{"compound": "monoclinic BiSbSe2Te", "space_group": "Cm", "method": "PBE+D3(BJ)", "lattice parameter a [Å]": 7.223, "b-axis lattice constant [Å]": 4.168, "lattice parameter c [Å]": 9.914, "D_calc [g cm⁻³]": 7.068, "mean nearest-neighbor separation [Å]": 2.906, "mean bond length at the Se site for 3-fold coordination [Å]": 2.848}
{"compound": "monoclinic Sn2GeSiO8", "space_group": "C2/m", "method": "PBE", "lattice parameter a [Å]": 9.165, "b-axis lattice constant [Å]": 6.068, "lattice parameter c [Å]": 4.604, "D_calc [g cm⁻³]": 6.047, "mean nearest-neighbor separation [Å]": 1.878, "β (conventional cell) [degrees]": 91.18}